First-principles data

Q: What does r2SCAN+rVV10 give for the reaction [C2H5O]* + MoO2Cl2 → Cl* + [C2H5O]MoO2Cl* at a full inhibitor layer of ethanol (bound by EtOH → C2H5O* + ½ H2; 5.9 per nm²) on bare (110) face of molybdenum (in-plane cell area 1.54 nm²) (remark: not checked against measurements; other bonds change too)?
A: The reaction energy (from the separated reactants to the adsorbed products) is -3.50 eV.

Task: estimate the rev-vdW-DF2 result for C-N bond scission in adsorbed CN to give C* + N* on Al/Ir-terminated IrAl(110).
Answer: C-N distance in the transition state (breaking bond) 2.03 Å, magnitude of the transition state's imaginary frequency (rigid slab) 396 cm-1, net Bader charge on the adsorbate in the transition state -1.90 e and zero-point correction to the forward barrier -0.07 eV

Q: What does r2SCAN give for an O atom (bonded to 1 Ga and 2 Zn; to 1 Ga and 3 Zn without the defect; 3.57 Å from the defect) at an O vacancy (charge 0; the missing O was bonded to 1 Ga and 3 Zn; nearest metals Zn at 1.7 Å, Ga at 1.8 Å, Zn at 2.2 Å, Zn at 3.3 Å and Zn at 3.5 Å) in a-InGaZnO4 (low density, 5.53 g/cc) (remark: not checked against measurements; a learned potential made the glass; with the core hole its sign may differ)?
A: The initial-state O 1s binding-energy shift (relative to its element's mean in the defect-free film) is -0.83 eV and the initial-state O 1s binding-energy shift (relative to the same atom without the defect) is -0.36 eV.

Task: estimate the r2SCAN with spin–orbit coupling + Boltzmann transport with a constant mean free path result for Ca5Ir in Pnma (r2SCAN structure, axes c < a < b) (remark: the same calculation in r2SCAN missed its lab check).
Answer: ordinary weak-field Hall coefficient at 295 K (negative if electron-like) (field along a) -8.76 ×10⁻¹⁰ m³/C, ordinary weak-field Hall coefficient at 295 K (negative if electron-like) (field along b) -3.95 ×10⁻¹⁰ m³/C, ordinary weak-field Hall coefficient at 295 K (negative if electron-like) (field along c) -3.72 ×10⁻¹⁰ m³/C and ordinary weak-field Hall coefficient at 295 K (negative if electron-like) (averaged over directions) -5.48 ×10⁻¹⁰ m³/C